Task: estimate the DFT (PBEsol) result for monoclinic HfCu$_2$S$_3$ (#11).
Answer: transverse speed of sound in a polycrystal 2.171 km/s and elastic Debye temperature 273.6 K

Task: estimate the DFT (PBEsol) result for rhombohedral Zr$_3$Te$_2$Se (#155).
Answer: transverse speed of sound in a polycrystal 2.957 km/s and elastic Debye temperature 348.4 K

Task: estimate the r2SCAN meta-GGA result for monoclinic CrVNb$_2$ (#5).
Answer: transverse speed of sound in a polycrystal 2.364 km/s and elastic Debye temperature 321.1 K

Q: What does MACE-MPA-0 (machine-learned potential) give for orthorhombic CoAlIr$_4$Pt$_6$ (#38) (remark: not the ground state)?
A: The transverse speed of sound in a polycrystal is 2.370 km/s and the elastic Debye temperature is 322.9 K.